DFT results

r2SCAN+rVV10 gives NiScAlS4 in Pnma a total magnetic moment per atom of 0.00 μB per atom. BEEF-vdW predicts that YFeSi in P4/nmm has a mean atomic volume of 17.6 Å^3/atom.